Calculated properties

Q: What does r2SCAN ΔSCF give for an O atom (neighbours Zn at 1.92 Å (which has 3 O), Ga at 2.00 Å (4 O), Zn at 2.10 Å (5 O), In at 2.11 Å (4 O); 2.46 Å from the defect) at an O vacancy holding one H (charge +1; as H on metal; the missing O was bonded to 1 In, 1 Ga and 1 Zn; nearest metals Ga at 1.8 Å, Zn at 2.3 Å, In at 2.6 Å, Ga at 3.2 Å and Zn at 3.3 Å) in amorphous In-Ga-Zn oxide (In:Ga:Zn = 1:2:1) (remark: not checked against measurements; a learned potential made the glass; without the cell's charged background, about 0.2 eV higher per unit of positive charge)?
A: The O 1s XPS binding energy shift vs. the mean over O atoms in the defect-free film is 0.62 eV.

Task: estimate the r2SCAN ΔSCF on HSE06 geometries result for an O atom (bonded to 3 Hf at 2.03 to 2.24 Å; 2.5 Å from the defect's centre; 3.3 Å into the amorphous HfO2 from the interface) at an O vacancy (charge 0; 1.9 Å into the amorphous HfO2 from the interface) in a stack of amorphous HfO2 on amorphous InGaZnO4 (remark: atoms' shifts narrowly missed their lab check; one small model of the interface; includes a wider rearrangement of the stack; atoms move off their sites; the carrier is trapped on other atoms nearby).
Answer: O 1s core-level shift relative to the same atom in the defect-free structure 0.39 eV

Task: estimate the LAK ΔSCF on r2SCAN geometries result for an O atom (neighbours Ga at 1.86 Å (which has 4 O), Ga at 1.95 Å (4 O), In at 2.06 Å (6 O); 2.61 Å from the defect) at an O vacancy holding two H (charge 0; as two H on metals; the missing O was bonded to 2 In and 1 Ga; nearest metals Ga at 1.7 Å, In at 2.2 Å, In at 2.2 Å, In at 3.6 Å and Ga at 3.7 Å) in amorphous In-Ga mixed oxide with a molar In-to-Ga ratio of 1:1 (remark: not checked against measurements; a learned potential made the glass).
Answer: O 1s XPS binding energy shift vs. the mean over O atoms in the defect-free film -0.28 eV

Q: What does RPBE ΔSCF on r2SCAN+rVV10 geometries give for an O atom (in C11H10Co2O5; bonded to C, and to Ti of the surface; O-C 1.19 Å, O-surface Ti 2.28 Å; one of 3 alike) of the adsorbed product of the step CCTBA → CO* + C11H10Co2O5* (CCTBA dissociates at its Co-C bond) on bare TiN (100) substrate (surface coverage 0.86 nm⁻²) (remark: not checked against measurements; the product may have lower forms)?
A: The ΔE_B(O 1s) + Φ(adsorbate-free surface), relative to gaseous Co2(CO)6(HC≡CtBu), O bonded to C is -3.86 eV.

Q: What does HSE06 ΔSCF on r2SCAN geometries give for an O atom (neighbours Ga at 1.81 Å (which has 4 O), In at 2.08 Å (5 O), In at 2.15 Å (6 O); 2.93 Å from the defect) at an O vacancy holding one H (charge -1; as H on metal; the missing O was bonded to 1 In, 2 Ga and 1 Zn; nearest metals Zn at 2.1 Å, In at 2.2 Å, Ga at 2.2 Å, Ga at 2.8 Å and Zn at 3.1 Å) in amorphous In-Ga-Zn-O (In:Ga:Zn = 1:4:1) (remark: not checked against measurements; a learned potential made the glass; it may ionize in a larger cell; metals trap two of the electrons, and in HSE06 such forms are almost never as stable as charge +1; without the cell's charged background, about 0.2 eV higher per unit of positive charge)?
A: The O 1s XPS binding energy shift vs. the mean over O atoms in the defect-free film is -0.90 eV.

Task: estimate the LAK ΔSCF on r2SCAN geometries result for an O atom (of a hydroxyl; neighbours Ga at 1.98 Å (which has 5 O), Zn at 1.98 Å (4 O), Zn at 2.00 Å (4 O); H at 1.019 Å; 1.02 Å from the defect) at interstitial H (charge +1; as a hydroxyl; nearest metals Zn at 2.3 Å, Ga at 2.3 Å, Zn at 2.4 Å, Ga at 2.6 Å and Ga at 2.6 Å) in amorphous Ga-Zn mixed oxide with a molar Ga-to-Zn ratio of 1:1 (remark: a learned potential made the glass; without the cell's charged background, about 0.2 eV higher per unit of positive charge).
Answer: O 1s XPS binding energy shift vs. the mean over O atoms in the defect-free film 1.11 eV

Task: estimate the LAK ΔSCF on r2SCAN geometries result for an O atom (neighbours Zn at 1.90 Å (which has 3 O), Zn at 2.01 Å (4 O), Zn at 2.02 Å (4 O), Zn at 2.04 Å (4 O); 2.41 Å from the defect) at an O vacancy (charge +2; the missing O was bonded to 4 Zn; nearest metals Zn at 1.9 Å, Zn at 2.1 Å, Zn at 2.4 Å, Zn at 2.9 Å and Zn at 2.9 Å) in amorphous In-Zn oxide (In:Zn = 1:3) (remark: not checked against measurements; a learned potential made the glass; without the cell's charged background, about 0.2 eV higher per unit of positive charge).
Answer: O 1s XPS binding energy shift vs. the mean over O atoms in the defect-free film 0.35 eV

Q: What does r2SCAN ΔSCF on HSE06 geometries give for an O atom (bonded to 1 C at 1.34 Å and 1 Si at 1.64 Å with an angle of 139°; bonded to the added C; 1.3 Å into the amorphous SiO2 from the interface) at interstitial C (charge -1; spin moment 1 μB; 1.2 Å into the amorphous SiO2 from the interface) in a stack of SiO2-covered 4H-SiC(1-100) (remark: atoms' shifts narrowly missed their lab check; one small model of the interface; the mean of any spin-split line)?
A: The O 1s core-electron binding energy shift (ΔCEBE), zeroed at the interior average of the amorphous SiO2 film without the defect is -0.80 eV.

Q: What does LAK ΔSCF on r2SCAN geometries give for an O atom (bonded to 3 Hf at 1.95 to 2.21 Å; 3.3 Å from the defect's centre; 4.3 Å into the amorphous HfO2 from the electrode's outer plane) at Cl on O's site (2.4 Å into the amorphous HfO2 from the electrode's outer plane) in a stack of amorphous HfO2 and amorphous SiO2 between TiN(001) electrodes with 1.7 more O per nm² (remark: atoms' shifts narrowly missed their lab check; one small model of the interface; the stack has a lower, rebuilt form; includes a wider rearrangement of the stack; the shift's zero is unsure by a few tenths of an eV)?
A: The ΔBE(O 1s) vs. the defect-free a-HfO2 average at 3–5.5 Å from the metal is 0.75 eV.

Q: What does HSE06 ΔSCF on HSE06+D3(BJ) geometries give for an O atom (bonded to 1 H at 1.38 Å and 1 Si at 1.55 Å with an angle of 134°; 0.0 Å from the defect's centre; 1.5 Å into the amorphous SiO2 from the interface) at an O dangling bond (backed by one Si) (charge -1; 1.5 Å into the amorphous SiO2 from the interface) in a stack of amorphous SiO2/monolayer MoS2 stack (remark: atoms' shifts narrowly missed their lab check; one small model of the interface)?
A: The O 1s core-level shift relative to the same atom in the defect-free structure is -4.74 eV.

Q: What does r2SCAN ΔSCF give for an O atom (neighbours Ga at 1.85 Å (which has 4 O), Ga at 2.00 Å (4 O), In at 2.21 Å (6 O), In at 2.32 Å (5 O); 3.21 Å from the defect) at interstitial H (charge -1; as H on metal; nearest metals In at 1.8 Å, In at 1.9 Å, Ga at 2.9 Å, Ga at 3.0 Å and Ga at 3.1 Å) in amorphous In-Ga-Zn oxide (In:Ga:Zn = 3:2:1) (remark: not checked against measurements; a learned potential made the glass; usually not the lowest form at this charge; includes a lasting rearrangement of the glass; without the cell's charged background, about 0.2 eV higher per unit of positive charge)?
A: The O 1s XPS binding energy shift vs. the mean over O atoms in the defect-free film is 0.43 eV.

Task: estimate the r2SCAN ΔSCF result for a silver substitutional on zirconium in monoclinic O2Zr (P2_1/c, monoclinic) (charge +1, atom: O with 3 Zr at 2.07 to 2.14 Å, 2.8 Å from the defect) (remark: such values missed their lab check; metastable, as the same atoms form a lower defect; the ground state's spin is unsure).
Answer: O 1s BE shift referenced to the same crystallographic site in the pristine host -0.47 eV, O 1s core-level binding energy shift relative to the average over O sites in the perfect crystal -0.25 eV, O 1s initial-state CLS vs. the equivalent site in defect-free bulk -0.41 eV and ΔE_B(O 1s) due to final-state effects (vs. the same site in the pristine host) -0.06 eV